Simulation summary

According to LDA+SOC, CrCu3La2P4 in P-4m2 has a magnetic moment of 0.41 μB/atom.